HSE06 hybrid DFT predicts that Al-site Ir (Ir(Al)) in corundum (alumina) (charge +2, spin 1, about C1 symmetry, nucleus: O with 3 Al at 1.91 to 2.12 Å and 1 Ir at 1.96 Å, 1.96 Å from the atom with the most spin) has a site-projected net spin of p character (PAW sphere) of 0.048 electrons. HSE06 hybrid DFT predicts that the Mg–Mg complex (Mg(B)–Mg(B)) in hexagonal boron nitride (at the measured lattice, charge -1, spin 1/2, about C1 symmetry, nucleus: N with 3 B at 1.41 to 1.48 Å, 2.42 Å from the atom with the most spin) (remark: this charge is never the stable one) has a site-projected net spin of p character (PAW sphere) of 0.017 electrons. HSE06 hybrid DFT gives the C–S complex (C(O)–S(O)) in baddeleyite-type hafnium oxide (charge +1, spin 1/2, on the O site with 3 Hf at a mean 2.08 Å and the O site with 3 Hf at a mean 2.08 Å, about C1 symmetry, nucleus: O with 3 Hf at 2.04 to 2.27 Å, 2.71 Å from the atom with the most spin) a site-projected net spin of p character (PAW sphere) of 0.024 electrons. HSE06 hybrid DFT gives Au on Al's site in wurtzite AlN (space group P63mc) (charge +2, spin 1, about C3v symmetry, nucleus: N with 4 Al at 1.91 to 2.13 Å, 3.03 Å from the atom with the most spin) a site-projected net spin of p character (PAW sphere) of 0.018 electrons. HSE06 hybrid DFT gives the Mg–H complex (Mg(Zr)–H(i)) in monoclinic zirconia (charge 0, spin 1/2, about C1 symmetry, nucleus: O with 2 Zr at 2.08 to 2.12 Å and 1 O at 2.35 Å, with the most spin) (remark: this charge is never the stable one) a site-projected net spin of p character (PAW sphere) of 0.596 electrons. HSE06 hybrid DFT gives Hf-site Mn (Mn(Hf)) in HZO (HfZrO4) (space group Pc, no. 7) (polar orthorhombic phase, Hf and Zr in alternate (001) planes, charge -2, spin 5/2, about C1 symmetry, nucleus: O with 1 Zr at 2.04 Å, 1 Hf at 2.06 Å and 1 Mn at 2.09 Å, 2.09 Å from the atom with the most spin) a site-projected net spin of p character (PAW sphere) of 0.016 electrons.